1. NbSnS3Se (space group P3m1), Sb substituting for Sn (next to 6 S), 1 in 6: BEEF-vdW density of states within about 0.4 eV of the Fermi level 0.416 states/eV per atom
2. lanthanum yttrium arsenide (LaY5As6) (space group C2/m), neutral native As interstitial, 36-atom cell: HISS density of states within about 0.4 eV of the Fermi level 0.102 states/eV per atom
3. K2RuBr6 (space group Fm-3m), S substituting for Br, 1 in 24: r²SCAN (remark: doubtful: the cells may be in different spin or electronic states, so their differences needn't come from the stated change) density of states within about 0.4 eV of the Fermi level 0.302 states/eV per atom
4. Pd3S (space group Cmcm), Mo substituting for Pd (10-fold site), 1 in 24: optB88-vdW density of states within about 0.4 eV of the Fermi level 0.588 states/eV per atom
5. intermetallic NbFe2Pd9 (space group P4/mmm), neutral interstitial B atom, 48-atom cell: SOGGA (remark: not the ground state) density of states within about 0.4 eV of the Fermi level 0.829 states/eV per atom, spin polarisation near the Fermi level -47.44 %, net spin moment of the cell 34.29 μB, largest spin moment on one atom 3.352 μB
6. scandium platinum carbide (Sc3PtC) (space group Imma), neutral Sc-on-Pt antisite, 30-atom cell: BEEF-vdW density of states within about 0.4 eV of the Fermi level 0.861 states/eV per atom
7. intermetallic SrHfIr2Al (space group I-4m2): MS1 density of states within about 0.4 eV of the Fermi level 0.503 states/eV per atom
8. Ta2MoZn (space group P4/mmm), neutral Zn-on-Ta antisite, 32-atom cell: HSEsol density of states within about 0.4 eV of the Fermi level 0.452 states/eV per atom
9. Nb2Pd4InGa (space group Pmmm): AM05 density of states within about 0.4 eV of the Fermi level 0.665 states/eV per atom
10. Mo10B5C (space group Cmme), middle pair: HSE density of states within about 0.4 eV of the Fermi level 0.439 states/eV per atom
11. tantalum selenide (TaSe3) (space group P21/m): mBEEF density of states within about 0.4 eV of the Fermi level 0.178 states/eV per atom
12. hafnium indium selenide (HfInSe2) (space group R3m), neutral Hf vacancy defect, 28-atom cell: GGA-PBEsol density of states within about 0.4 eV of the Fermi level 0.283 states/eV per atom